Formula; Space group; Theory; Result; experimental value
AlLiSi2As4; P-42c, tetragonal; DFT-r2SCAN; "theoretical density 3.74 g/cc; energy above the lowest-energy combination of other phases 30 meV atom⁻¹; atomization energy per atom 3.60 eV/atom"; -
Hg2Ag3Sc; C2/m, monoclinic; DFT-r2SCAN; "theoretical density 10.95 g/cc; atomization energy per atom 2.40 eV/atom; DOS at E_F 0.39 per eV per atom"; -
BaLa2Cu2O7; I4/mmm; DFT-r2SCAN; "theoretical density 6.99 g/cc; energy above the lowest-energy combination of other phases 6 meV atom⁻¹; atomization energy per atom 5.50 eV/atom"; -
Ca4Ag4Bi4Ge4O3H3Se14Cl; P2_1/m, monoclinic; r2SCAN+rVV10; "theoretical density 5.99 g/cc; energy above the lowest-energy combination of other phases 72 meV atom⁻¹; atomization energy per atom 3.69 eV/atom"; -
Sn2O3; R-3; optB86b-vdW; "theoretical density 5.53 g/cc; energy above the lowest-energy combination of other phases 49 meV atom⁻¹"; -
Sn2CuPd6; P4_2/mnm, tetragonal; DFT-r2SCAN; "theoretical density 11.12 g/cc; energy above the lowest-energy combination of other phases 5 meV atom⁻¹; atomization energy per atom 4.33 eV/atom; DOS at E_F 0.39 per eV per atom"; -
RhMgP; Pnma, orthorhombic; DFT-r2SCAN; "theoretical density 5.94 g/cc; energy above the lowest-energy combination of other phases 19 meV atom⁻¹; atomization energy per atom 4.31 eV/atom; DOS at E_F 0.38 per eV per atom"; -
Ta14AuC7S14; R-3, rhombohedral; DFT-r2SCAN; "theoretical density 8.23 g/cc; energy above the lowest-energy combination of other phases 36 meV atom⁻¹; atomization energy per atom 6.83 eV/atom; DOS at E_F 0.29 per eV per atom"; -
Ir2Hf2Y; I4/mmm, tetragonal; DFT-r2SCAN; "theoretical density 12.74 g/cc; energy above the lowest-energy combination of other phases 38 meV atom⁻¹; atomization energy per atom 7.11 eV/atom; DOS at E_F 0.74 per eV per atom"; -
BaC3F; P-3m1, trigonal; DFT-r2SCAN; "theoretical density 4.45 g/cc; energy above the lowest-energy combination of other phases 42 meV atom⁻¹; atomization energy per atom 6.46 eV/atom; DOS at E_F 0.16 per eV per atom"; -
TiAu2Te6; P-31m, trigonal; r2SCAN+D4; "theoretical density 8.36 g/cc; energy above the lowest-energy combination of other phases 106 meV atom⁻¹; DOS at E_F 0.53 per eV per atom"; -
Na4B3H12Br; P-42m, tetragonal; r2SCAN+rVV10; "theoretical density 1.73 g/cc; energy above the lowest-energy combination of other phases 0 meV atom⁻¹; atomization energy per atom 3.18 eV/atom"; -
OsNi13O14; R-3, rhombohedral; r2SCAN+U; "theoretical density 7.51 g/cc; energy above the lowest-energy combination of other phases 146 meV atom⁻¹"; -
Ti4GdC2O4; P2/c, monoclinic; DFT-r2SCAN; "theoretical density 5.75 g/cc; energy above the lowest-energy combination of other phases 30 meV atom⁻¹; atomization energy per atom 6.95 eV/atom; DOS at E_F 0.27 per eV per atom"; -
Ti4RuO2; I4/mmm; DFT-r2SCAN; "theoretical density 6.42 g/cc; energy above the lowest-energy combination of other phases 44 meV atom⁻¹; atomization energy per atom 6.24 eV/atom; DOS at E_F 0.23 per eV per atom"; -
Ba4MgC4N8F2; P2_1/c, monoclinic; DFT-r2SCAN; "theoretical density 4.47 g/cc; energy above the lowest-energy combination of other phases -26 meV atom⁻¹; atomization energy per atom 5.67 eV/atom"; -
Cu3PSe2S2; C2; DFT-r2SCAN; "theoretical density 4.92 g/cc; energy above the lowest-energy combination of other phases 15 meV atom⁻¹; atomization energy per atom 3.53 eV/atom"; -
ZnCo2Pa; Fm-3m, cubic; DFT-r2SCAN; "theoretical density 11.09 g/cc; energy above the lowest-energy combination of other phases 136 meV atom⁻¹; atomization energy per atom 4.41 eV/atom; DOS at E_F 0.39 per eV per atom"; -
HgTe; Pa-3; r2SCAN+rVV10; "theoretical density 8.70 g/cc; energy above the lowest-energy combination of other phases 43 meV atom⁻¹; atomization energy per atom 1.74 eV/atom; DOS at E_F 0.01 per eV per atom"; "HgTe (F-43m): cohesive energy 1.53 eV per atom (heats of formation); HgTe (cubic, F-43m): density 8.09 g/cm³"
Hf4Y2BaSe12; C2/m, monoclinic; r2SCAN+rVV10; "theoretical density 6.01 g/cc; energy above the lowest-energy combination of other phases 37 meV atom⁻¹; atomization energy per atom 5.48 eV/atom"; -
GaFeMn4BaAs2; P4/mmm, tetragonal; DFT-r2SCAN; "theoretical density 6.21 g/cc; energy above the lowest-energy combination of other phases 89 meV atom⁻¹; atomization energy per atom 3.66 eV/atom; DOS at E_F 0.17 per eV per atom"; -
Sc2Re3Os; P63/mmc; DFT-r2SCAN; "theoretical density 13.70 g/cc; energy above the lowest-energy combination of other phases -7 meV atom⁻¹; atomization energy per atom 6.87 eV/atom; DOS at E_F 0.90 per eV per atom"; -
La5SiTe4; I4/m; r2SCAN+rVV10; "theoretical density 6.17 g/cc; energy above the lowest-energy combination of other phases 9 meV atom⁻¹; atomization energy per atom 5.29 eV/atom; DOS at E_F 0.54 per eV per atom"; -
Ag2CsS2; I4/mmm, tetragonal; DFT-r2SCAN; "theoretical density 5.32 g/cc; energy above the lowest-energy combination of other phases 84 meV atom⁻¹; DOS at E_F 0.74 per eV per atom"; -
BiLaGeO6; P312, trigonal; r2SCAN+rVV10; "theoretical density 6.90 g/cc; energy above the lowest-energy combination of other phases 35 meV atom⁻¹; atomization energy per atom 5.21 eV/atom"; -
hexagonal tantalum diboride; -; DFT-r2SCAN; "theoretical density 12.30 g/cc; atomization energy per atom 7.46 eV/atom; DOS at E_F 0.315 per eV per atom"; density 12.58 g/cm³, cohesive energy 502.9 kcal/mol (derived from the formation enthalpy)
HgSn7Se14; R-3; r2SCAN+rVV10; "theoretical density 6.02 g/cc; atomization energy per atom 3.27 eV/atom; DOS at E_F 0.038 per eV per atom"; -
L10 IrTi; -; DFT-r2SCAN; "theoretical density 13.41 g/cc; energy above the lowest-energy combination of other phases 24 meV atom⁻¹; atomization energy per atom 6.84 eV/atom; DOS at E_F 0.93 per eV per atom"; -
pyrochlore Lu2Ge2O7; Fd-3m; DFT-r2SCAN; "theoretical density 8.47 g/cc; energy above the lowest-energy combination of other phases -47 meV atom⁻¹; atomization energy per atom 6.09 eV/atom"; -
ScThSi3Cl; Cmcm, orthorhombic; DFT-r2SCAN; "theoretical density 5.45 g/cc; atomization energy per atom 5.11 eV/atom; DOS at E_F 0.33 per eV per atom"; -
H2Si2C2O; P-3m1; DFT-r2SCAN; "theoretical density 2.34 g/cc; energy above the lowest-energy combination of other phases 53 meV atom⁻¹; atomization energy per atom 5.40 eV/atom"; -
Sn2Zr6C5; P-3m1, trigonal; DFT-r2SCAN; "theoretical density 6.90 g/cc; energy above the lowest-energy combination of other phases 22 meV atom⁻¹; atomization energy per atom 6.94 eV/atom; DOS at E_F 0.18 per eV per atom"; -